Crystal	System	Functional	Remark	Energy change on adsorption of the intact molecule (negative if bound) [eV]
a-SiO2 slab with 4.1 surface OH per nm²	tricarbonyl(cycloheptatriene)molybdenum adsorbed on a full inhibitor layer of butylphosphonic acid (bound by BuPO3H2 + OH* → PC4H10O3* + H2O; 3.4 per nm²), less one molecule per cell,, 1.45 nm² cell	r²SCAN+rVV10	not checked against measurements; one patch of a glass that a learned potential made; the slab has a lower form	-0.64
clean (0001) surface of ruthenium	(cyclopentadienyl)tris(dimethylamido)hafnium adsorbed on a full inhibitor layer of butanal (bound by butanal → C4H7O* + ½ H2; 3.8 per nm²), less one molecule per cell,, 1.57 nm² cell	r²SCAN+rVV10	not checked against measurements; the inhibitors move aside, over an unknown barrier	-0.96
β-Si3N4(0001) with 6.0 OH/nm² and 6.0 NH/nm²	tetrakis(dimethylamido)molybdenum adsorbed, 1.50 nm² cell	optB88-vdW//r²SCAN+rVV10	not checked against measurements; the slab has a lower form	-1.05
bare TiN(100) surface	MoO2Br2 adsorbed on a full inhibitor layer of acetic acid (bound by AcOH → C2H3O2* + ½ H2; 5.6 per nm²), 1.78 nm² cell	rev-vdW-DF2//r²SCAN+rVV10	not checked against measurements; the adsorbed precursor is ionized, so this holds only at about one per cell	-0.65
clean (110) surface of tungsten	dichlorobis(cyclopentadienyl)hafnium adsorbed on a full inhibitor layer of butanethiol (bound by BuSH → C4H9* + S* + ½ H2; 2.7 per nm²), less one molecule per cell,, 1.48 nm² cell	r²SCAN+rVV10	not checked against measurements; the inhibitors move aside, over an unknown barrier	-0.93
bare Mo(110)	tetrakis(dimethylamido)molybdenum adsorbed on a full inhibitor layer of acetic acid (bound by AcOH → C2H3O* + O* + ½ H2; 3.9 per nm²), less one molecule per cell,, 1.54 nm² cell	optB88-vdW//r²SCAN+rVV10	not checked against measurements; its electronic state is in doubt; the adsorbed precursor is ionized, so this holds only at about one per cell	-1.76